Calculations on a recoiling O atom in HfO2 (monoclinic baddeleyite structure, axes a < b < c, β = 99°, bonded to 4 Hf, 192-atom cell at 0 K, kicked along [0.17 -1 0.28], 30° from pointing at a bonded neighbour, on a line that passes 1.1 Å from the Hf atom 1.9 Å ahead, one trajectory after a recoil of 35.7 eV) with r2SCAN molecular dynamics yield a displacement of the primary knock-on atom from its lattice site at 315.08 fs of 0.23 Å and a displacement of the primary knock-on atom from its lattice site at 468.82 fs of 0.71 Å. Calculations on scandium on an indium site at an I1-type (0001) stacking fault in InN (P63mc) (charge state 0) with PBEsol on r2SCAN geometries (remark: not checked against measurements) yield a segregation energy at the site closest to the fault plane (negative = bound) of 0.020 eV and a segregation energy at the lowest-energy site near the fault (negative = bound) of 0.001 eV. Calculations on F⁻-mediated splitting of Ge(SiH3)F2-SiH3 (SiGe model cluster) at its Ge–Si bond under aqueous conditions (3 added explicit waters, c(etchant) = 1 mol/L, along the associative path) with ωB97M-V/SMD//B3LYP-D4 (remark: this method missed its lab check) yield an electronic energy of the third intermediate relative to the separated reactants (with the bond broken and a new group on the center) of 63.4 kJ/mol, a ΔEel(TS4, H transfer) vs. separated reactants of 67.9 kJ/mol and a ΔE_elec of the product complex vs. separated reactants of -95.4 kJ/mol. With DD-PBE0 on HSE06 geometries, we obtain for a La vacancy in hexagonal La2O3 (P-3m1) (charge 0, spin 1/2, about C1 symmetry, nucleus: La with 7 O at 2.27 to 2.86 Å, 3.35 Å from the atom with the most spin) (remark: a lower, rearranged state exists; the state is in doubt; the isotropic part lacks core polarization) an isotropic part of the ¹³⁹La hyperfine tensor of 10.1 MHz and a ¹³⁹La dipolar hyperfine term A_dip (A∥ = A_iso + 2A_dip) of 10.2 MHz. With PBE0-D3(BJ)/SMD//B3LYP-D4, we obtain for the Ge-H oxidation step for SiGe in aqueous PAA (peracetic acid) modeled with the Ge(SiH3)2(OH)-H cluster (concerted oxidation with 3 additional explicit waters, etchant concentration 1 mol L⁻¹) (remark: this method missed its lab check; B3LYP-D4 and ωB97M-V disagree, so the saddle may be misplaced; ωB97M-V's barriers for Ge and SiGe are far above those from measured etch rates) a Gibbs free energy barrier at 25 °C (largest rise from the reactants or any preceding minimum) of 94.9 kJ/mol and a log10(k_Eyring/s⁻¹) per bond at 25 °C with 1 mol/L etchant of -3.8. Calculations on wurtzite GaN with Zn on 16.7% of the cation sites and Si on 16.7% of the cation sites ((0001) film at +2% biaxial strain, one quasi-random Ga32Zn8Si8N48 cell) with DFT-LDA (remark: not checked against measurements) yield an electromechanical coupling coefficient k_t² of 2.9 %. With optB88-vdW//r2SCAN+rVV10, we obtain for an inhibitor layer of trimethoxy(propyl)silane (bound by Si(nPr)(OMe)3 → SiC5H13O2* + CH2O* + ½ H2) on W(110) (clean surface) (in-plane cell area 1.48 nm²) (remark: r2SCAN+rVV10 missed its lab check on layers' densities and losses; its electronic state is in doubt) a ΔE per molecule added, θ = 1.3 → 2 nm⁻² of -1.05 eV and a ΔE per molecule added, θ = 2 → 2.7 nm⁻² of 0.98 eV. Calculations on the decomposition of AlH(CH3)2* to AlH(CH3)* + CH3* on the (111) face of Al3Sc terminated by both aluminum and scandium and carrying 16.4 Al adatoms per square nanometer (slab cell with a surface area of 1.16 nm²) with rev-vdW-DF2 (remark: this method missed its lab check on clean surfaces' barriers; the surface itself rearranges; counts from the reactant's rearranged layer) yield an Ea,app (from the gas-phase reactant) of -1.08 eV and a transition-state energy relative to that on the clean surface, both referenced to the gas phase of 0.09 eV. With r²SCAN, we obtain for an In atom (bonded to 7 O; to 6 O without the defect; 3.56 Å from the defect) at an O vacancy holding one H (charge -1; as H on metal; the missing O was bonded to 3 In and 1 Ga; nearest metals In at 1.8 Å, In at 2.4 Å, Ga at 2.6 Å, In at 3.5 Å and In at 3.6 Å) in non-crystalline In–Ga–Zn oxide with [In]:[Ga]:[Zn] = 2:1:1 (remark: such values missed their lab check, which had only other elements; a learned potential made the glass; it may ionize in a larger cell; metals trap two of the electrons, and in HSE06 such forms are almost never as stable as charge +1; includes a lasting rearrangement of the glass) a QCC C_Q for In-115 of 101 MHz and an asymmetry ηQ of the quadrupole coupling tensor of 0.62. With B2GP-PLYP-D3(BJ)//ωB97X-D3(BJ), we obtain for the gas-phase ion-pair formation e⁻ + GaMeF → GaF⁺ + CH3⁻ + e⁻ (remark: not checked against measurements) a thermodynamic energy threshold E_thr at 0 K of 11.26 eV. Calculations on an O atom (bonded to 1 In and 3 Zn at 1.94 to 2.13 Å) in indium zinc oxide (amorphous, 1 In per 5 Zn) (defect-free, melt-quenched sample 2) with LAK on r2SCAN geometries (remark: such values missed their lab check; a learned potential made the glass) yield a nuclear quadrupole coupling constant C_Q of ¹⁷O of -1.21 MHz. Calculations on an interstitial H atom near the interface of a Si4O5N2 layer on Si(001) (0.9 Å into the Si from interface 2, bonded to 1 N at charge +1, bonded to 1 Si at charge -1) with HSE (remark: one site in one model) yield a net spin moment of the cell at charge +1 of 0.00 Bohr magnetons, a H–N bond length, the shortest bond of the H atom, in charge state +1 of 1.046 Å and an atomic charge of H in the intrinsic atomic orbital basis, charge state +1 of 0.32 e. With DFT-LDA, we obtain for o-Hf0.75Zr0.25O2 (Pca2₁, polar) with 6.25% of O sites vacant and uncompensated (stress-free, one Hf24Zr8O60 SQS, monodomain, 1 = long axis, 3 = polarization direction with fluorite as the nonpolar reference) (remark: not checked against measurements) an elastic stiffness C44 of 89 GPa, an elastic stiffness C55 of 95 GPa and an elastic stiffness C66 of 134 GPa. With PBEsol ΔSCF on r2SCAN geometries, we obtain for Ir on Zn's site in wurtzite ZnO (P63mc) (charge +3, atom: Zn with 3 O at 1.90 Å, 5.3 Å from the defect) (remark: such values missed their lab check, which had only other elements) a Zn 2p binding energy shift with respect to the pristine bulk of 1.57 eV. With HSE06 (partly with r2SCAN force constants) + T-matrix and Boltzmann transport, we obtain for a Cr atom occupying a Ge lattice site in zinc-blende GeSi (ordered supercell, q = 0, 2 unpaired spins, defect density 1e20 cm⁻³) (remark: the same calculation in r2SCAN missed its lab check; leaves out scattering by the defect's spin or reorientation; from a small supercell, whose images affect the defect strongly; the real, disordered material conducts heat much less well) a LTC at 300 K with the defect modelled solely by its mass difference ΔM of 118 W m⁻¹ K⁻¹ and a phonon thermal conductivity at 300 K with defect-induced force-constant changes but no mass difference of 51.9 W m⁻¹ K⁻¹. With PBE0-D3(BJ)//ωB97X-D3(BJ), we obtain for gaseous AlMe2(NSi2H6) (name: (disilylamido)dimethylaluminium) a vertical ionization energy of 9.28 eV.